Calculated properties

Formula, Case, Functional, Remark, Result
otherwise H-covered Si(001)-2×1 with rebonded SB steps, "reaction Cl* + H* → HCl(g) (recombinative desorption) at the two atoms of the upper terrace's last dimer (Si-Cl and Si-H), 4.73 nm² cell", HSE06-D3(BJ)//r2SCAN+rVV10, not checked against measurements; a bare dimer is flat rather than buckled in some state, "net reaction energy to the desorbed, separated products 2.90 eV; E_rxn, adsorbed final state, no desorption 2.60 eV; product desorption energy 0.30 eV"
surface reaction cyclo[CCH2CH2CHCH(O)CH2CH2CH](ads) → cyclo[CCCH2CH2CH(O)CHCH2CH2](ads) + H(ads) on Ir(211), -, RPBE//rev-vdW-DF2, not checked against measurements, reaction energy at infinite separation of the adsorbed species -0.41 eV
*AlH2I → *AlH2 + *I on the Al/Ni-terminated NiAl(110) facet, -, rev-vdW-DF2, this method puts whole depositions too far uphill, reaction energy at infinite separation of the adsorbed species -0.10 eV
"β-Si3N4(0001) surface with OH and NH densities of 6.0 and 6.0 nm⁻², respectively", "reaction Ru(PhEt)(Et-chd) → RuC8H12(H)* + C8H10* (addition of the surface's N-H to its Et-chd ligand and its Ru, with what it took from the surface in brackets, in which further bonds part too; Ru(PhEt)(Et-chd) = (1-ethyl-1,4-cyclohexadiene)(ethylbenzene)ruthenium), 1.50 nm² surface unit cell", r2SCAN+rVV10, not checked against measurements; other bonds change too; the path runs on past a lower product; the slab has a lower form, adsorbed-product state energy with respect to the isolated reactants 0.79 eV
the reaction H2* → 2 H* on Ru(0001) precovered with 13.8 H per nm², 1.02 nm² cell, RPBE//rev-vdW-DF2, not checked against measurements, reaction energy at infinite separation of the adsorbed species -0.73 eV
the reaction Al(CH3)2Cl* + TaF5* → Al(CH3)2ClF* + TaF4* on Al-terminated Al3Ta(110), -, rev-vdW-DF2, this method puts whole depositions too far uphill, reaction energy at infinite separation of the adsorbed species -0.35 eV
amorphous SiBCN with 8% H (modelled as Si28B24N54C8H10), "reaction Si-C + HBr → Si-Br + H-C of one molecule with one Si-C bond, at one 1.96 Å bond picked as typical, with the attacked Si bonded to 3 N and 1 C, and the leaving C to 1 B and 3 Si at angles of 80°, 108° and 134° to the bond", r2SCAN on r2SCAN+rVV10 geometries, the same calculation in r2SCAN+rVV10 missed its lab check on reaction energies; the glass is a bond-switching model; other bonds change too; this glass's gap and easiest reactions may be those of defects; the molecule splits at another bond first, "energy change on reaction, starting from the free gas and the gas-free glass (negative when favoured) -1.27 eV"
SiH3CH3(ads) → SiH2CH3(ads) + H(ads) on Si-terminated Mo3Si(110), -, RPBE//rev-vdW-DF2, not checked against measurements, reaction energy at infinite separation of the adsorbed species 0.09 eV
elementary step cyclo[CCH(O)CHCHCHCH]* + O* -> cyclo[CCH(O)CCHCHCH]* + OH* on the Mo(111) surface, -, r2SCAN+rVV10//rev-vdW-DF2, not checked against measurements, reaction energy at infinite separation of the adsorbed species 0.47 eV
surface reaction CH2C(O)CHCHCHCH* + O* ⟶ CH2C(O)CHCCHCH* + OH* on the Rh(111) slab, -, RPBE//rev-vdW-DF2, not checked against measurements, reaction energy at infinite separation of the adsorbed species 0.30 eV
SiI3CH2CHCH2* ⟶ SiI2CH2CHCH2* + I* at the Si-terminated (011) facet of IrSi (lattice constants b < a < c), -, r2SCAN+rVV10//rev-vdW-DF2, not checked against measurements, reaction energy at infinite separation of the adsorbed species -1.97 eV
otherwise clean 1 ML Si/Ge(001)-(2×1), "reaction Cl* + H* → HCl(g) (recombinative desorption) at the two atoms of one dimer (Si-Cl and Si-H), surface cell area 2.56 nm²", HSE06-D3(BJ)//r2SCAN+rVV10, not checked against measurements, "net reaction energy to the desorbed, separated products 2.85 eV; E_rxn, adsorbed final state, no desorption 2.69 eV; product desorption energy 0.17 eV"
O-terminated TiN(111) with 1 ML O on the sites of the next N layer and H on 1/3 of the O atoms, "reaction Ru(tmm)(CO)3 → Ru(tmm)(CO)2* + CO (Ru(tmm)(CO)3 = tricarbonyl(trimethylenemethane)ruthenium) at a full inhibitor layer of trimethoxy(propyl)silane (bound by Si(nPr)(OMe)3 + H* → SiC5H13O2* + CH4O; 1.8 per nm²), less one molecule per cell,, 1.62 nm² surface unit cell", rev-vdW-DF2//r2SCAN+rVV10, not checked against measurements; other bonds change too, adsorbed-product state energy with respect to the isolated reactants 0.47 eV; reaction energy from the separated reactants to the separated products 0.69 eV
elementary step TaNBr3* → TaNBr2* + Br* on the N-terminated (10-11) surface of ε-phase TaN, -, rev-vdW-DF2, this method puts whole depositions too far uphill, reaction energy at infinite separation of the adsorbed species -0.64 eV
the reaction CH3CH(O)CH2NC* → CH2CH(O)CH2NC* + H* on Ni-terminated δ-Ni2Si(100) (axes b < a < c), -, optB88-vdW//rev-vdW-DF2, not checked against measurements, reaction energy at infinite separation of the adsorbed species 0.62 eV
CH2OH(ads) → CH2(ads) + OH(ads) on Pt(111), -, r2SCAN+rVV10//rev-vdW-DF2, not checked against measurements, reaction energy at infinite separation of the adsorbed species 0.42 eV